Simulation summary

1. Cd2SeTe (Pmn21), (100) surface, 8.9 Å film: r²SCAN electron affinity 3.97 eV
2. BaCoTaO₅ (No. 15): HSE06 lattice constant a 6.955 Å, lattice constant b 9.561 Å, lattice constant c 7.537 Å
3. Ca₂Pd₆Ga (No. 12), Cu_Pd (11-fold site), 1 in every 24 substituted: r2SCAN+SOC (remark: doubtful: it includes the strain energy of another functional's geometry) substitution energy 0.49 eV
4. Sc₂PtPdGa₄ (No. 38): HSE06 calculated band gap 0.00 eV
5. TlHCl₂ (No. 11): RS-DDH calculated widest gap near the Fermi level 5.393 eV, calculated gap between filled and empty levels 5.393 eV
6. Ca₂LaRuO₆ (No. 148), Fe_Ru, 1 in every 4 substituted: r²SCAN net spin moment of the cell 12 μB, largest spin moment on one atom 2.692 μB, median energy of the optical transitions 5.606 eV
7. PdNiGe₂ (No. 11): PBEsol formation energy -0.43 eV per atom
8. LaGaSe₂ (No. 26), neutral Ga_La, 32 atoms per supercell, pure elements as reference: vdW-DF2 (remark: doubtful: it includes the strain energy of another functional's geometry) formation energy 4.59 eV